Calculated properties

- BaO14Sr4U3 (100) surface (Cmce): r²SCAN γ_surf 1.11 J/m2
- InNi9Sb2 (P4/mmm): r²SCAN mean energy for a set of vacant lattice sites 1.09 eV